First-principles data

r2SCAN+rVV10 gives the reaction Ga-O + NH3 → Ga-NH2 + H-O of one molecule with one Ga-O bond in InGaZnO4 in the amorphous state (local environment of one typical 1.84 Å bond: 4 O around the attacked Ga, 2 Ga and 1 Zn around the leaving O, whose remaining bonds make 118° and 122° with that bond) (remark: a learned potential made the glass; the attacked bond doesn't fully break) a calculated gamma-point energy gap of the simulation cell at the TS geometry of 1.00 eV and a calculated Eg (supercell, Γ, product state) of 0.95 eV. harmonic transition-state theory on RPBE//rev-vdW-DF2 gives the elementary step SiCH3* + H* → CH4* + Si* on CoSi2(110) with mixed Co/Si termination a base-10 logarithm of the per-site forward rate constant in s⁻¹ at 200 °C and unit coverages of -8.7, a base-10 logarithm of the per-site forward rate constant in s⁻¹ at 300 °C and unit coverages of -4.8, a base-10 logarithm of the per-site forward rate constant in s⁻¹ at 400 °C and unit coverages of -2.1 and a log10 kb (s⁻¹ per site, unit coverages) at 300 °C of -2.8. TASK gives As substituting for Ga near the interface of Al2O3 with the cation-terminated In0.5Ga0.5As(001) surface (at 0.6 Å into In0.5Ga0.5As off interface 1, the cation-terminated In0.5Ga0.5As (001) upper face bordering Al2O3, with bonds to 2 As and 2 O) (remark: one site in one model; not converged with the cell's size; the same calculation in HSE06 missed its lab check) a defect effective U parameter centered on charge state +1 of -0.72 eV, a defect effective U parameter centered on charge state 0 of 2.15 eV and a defect effective U parameter centered on charge state -1 of -0.15 eV. transition-state theory on r2SCAN+rVV10 gives the etch step (*O)3Si(OH) + HF(g) + HF(g) → (*O)2SiF(OH) + *OH + HF(g) (HF breaking the Si-O back bond, with a second HF as the proton's relay) on amorphous SiO2 bearing 2.1 trimethylsiloxy groups and 2.1 OH groups per nm² (at the Si atom initially coordinated to four O atoms at 1.60, 1.61, 1.62 and 1.65 Å, breaking the 1.60 Å bond, 1.45 nm² supercell) (remark: this method missed its lab check on barriers; a higher saddle may lie on the way; one patch of a glass that a learned potential made; one site of one small amorphous model; the products lie above the transition state) a log10 k (k in s⁻¹, reaction from the adsorbed state, 25 °C) of -12.0, a log10 k (k in s⁻¹, reaction from the adsorbed state, 250 °C) of -2.2 and a log10 k (k in s⁻¹, reaction from the adsorbed state, 600 °C) of 2.9.